Computed values

Si substituting for Cr in TiCr2 (Fd-3m) (1 in 16) was studied in HSE06 hybrid DFT, where its substitution energy E_sub equals -2.39 eV.
Within DFT (PBEsol), a chromium-on-palladium substitution (Cr_Pd) in Pd₂Ta (Immm, No. 71) (substitution level 1/18) is found to have a substitution energy E_sub of 1.87 eV.
A gallium-on-aluminum substitution (Ga_Al) in AlPd₃ (P4/mbm, No. 127) (substitution level 1/8) was studied in SevenNet-l3i5 (machine-learned potential), where its substitution energy E_sub equals 0.50 eV.
Re substituting for Si (site 2 of 2) in Pd2Si (P31m) (1 in 9) was studied in optB88-vdW (remark: doubtful: it includes the strain energy of another functional's geometry), where its substitution energy E_sub equals 3.26 eV.
In substituting for Ga (site 4 of 4) in Ga4Al3N7 (Cm) (1 in 8) was studied in HSE06 hybrid DFT (remark: doubtful: it includes the strain energy of another functional's geometry), where its substitution energy E_sub equals 1.71 eV.
Within r2SCAN meta-GGA, a lithium-on-silver substitution (Li_Ag) in AgAsO₃ (R-3, No. 148) (substitution level 1/8) is found to have a substitution energy E_sub of -3.31 eV.
A zirconium-on-actinium substitution (Zr_Ac) in ScAcO₃ (Imma, No. 74) (substitution level 1/8) was studied in r2SCAN meta-GGA, where its substitution energy E_sub equals 3.41 eV.
Within SevenNet-0 (machine-learned potential), an arsenic-on-cobalt substitution (As_Co) in beta-cobalt aluminide (substitution level 1/16) is found to have a substitution energy E_sub of 1.94 eV.
Within SevenNet-0 (machine-learned potential), Sb substituting for Te (next to 3 Ca and 3 Sr) in SrCa2Te3 (P-3m1) (1 in 12) is found to have a substitution energy E_sub of 1.79 eV.
Within DFT (PBEsol), Fe substituting for Mn in LaMnSiN (P4/nmm) (1 in 8) is found to have a substitution energy E_sub of -0.30 eV.
An aluminum-on-germanium substitution (Al_Ge) in CdGePAs (C2, No. 5) (substitution level 1/10) was studied in r2SCAN+D3(BJ)-ATM (remark: doubtful), where its substitution energy E_sub equals -0.49 eV.
A silicon-on-indium substitution (Si_In) (site 7 of 7) in In₇P₂As₄Sb (Cm, No. 8) (substitution level 1/21) was studied in HSE06 hybrid DFT (remark: doubtful: it includes the strain energy of another functional's geometry), where its substitution energy E_sub equals 1.49 eV.
O substituting for N in Mo3Zn2N (P4132) (1 in 4) was studied in GAM (remark: doubtful), where its substitution energy E_sub equals -0.57 eV.
Within HSE06 hybrid DFT, a gold-on-rhodium substitution (Au_Rh) in ordered RhGa₀.₂₅Al₀.₇₅ (P4/mmm, No. 123) (substitution level 1/16) is found to have a substitution energy E_sub of 3.01 eV.
Within PET-OMat-S (machine-learned potential), a cadmium-on-aluminum substitution (Cd_Al) (14-fold site) in Al₈Cr₄La (C2/m, No. 12) (substitution level 1/16) is found to have a substitution energy E_sub of 0.98 eV.
A lithium-on-cadmium substitution (Li_Cd) in CdAs₂ (cadmium diarsenide) (I4₁22, No. 98) (substitution level 1/8) was studied in MACE-MPA-0 (machine-learned potential), where its substitution energy E_sub equals -0.77 eV.
Within DFT (PBEsol), an oxygen-on-sulfur substitution (O_S) in a sheet of ordered MoS₀.₅SeTe₀.₅ (substitution level 1/6) is found to have a substitution energy E_sub of -1.12 eV.
A bromine-on-carbon substitution (Br_C) (4-fold site) in Al₈C₃N₄ (R-3m, No. 166) (substitution level 1/9) was studied in HSE06 hybrid DFT, where its substitution energy E_sub equals 3.70 eV.
A calcium-on-strontium substitution (Ca_Sr) in AlHfSr₂O₆ (Fm-3m, No. 225) (substitution level 1/8) was studied in MS-B86bl (remark: doubtful: it includes the strain energy of another functional's geometry), where its substitution energy E_sub equals 0.28 eV.
Within MACE-MPA-0 (machine-learned potential), Ag substituting for Mg (site 1 of 2) in Mg2Cd3S5 (R3m) (1 in 8) is found to have a substitution energy E_sub of 2.91 eV.
A selenium-on-sulfur substitution (Se_S) in SnS (tin monosulfide) (P2₁/m, No. 11) (substitution level 1/16) was studied in r2SCAN+rVV10, where its substitution energy E_sub equals 0.23 eV.
Ag substituting for Al in Ti3Al (P63/mmc) (1 in 6) was studied in optB88-vdW (remark: doubtful: it includes the strain energy of another functional's geometry), where its substitution energy E_sub equals 1.53 eV.
Within MACE-MPA-0 (machine-learned potential), Se substituting for Cl in PbFCl-type CaHCl (P4/nmm) (1 in 16) is found to have a substitution energy E_sub of 1.24 eV.
Within rVV10, a germanium-on-niobium substitution (Ge_Nb) in 2H-niobium disulfide (P6₃/mmc, No. 194) (substitution level 1/8) is found to have a substitution energy E_sub of 4.12 eV.